Computed values

Calculations on LuRbO2 in R-3m, #166 with a calculation of effective masses (r2SCAN on HSE06's structure, without spin-orbit coupling) yield a mean hole mass in r2SCAN of 1.90 mₑ, a density-of-states mass of the electrons of 1.28 mₑ, an electron mass in the lightest direction of 0.53 mₑ, an electron mass in the heaviest direction of 0.66 mₑ, an electrons' distance to the next band at their edge of 2.82 eV and a density-of-states mass of the holes of 3.92 mₑ.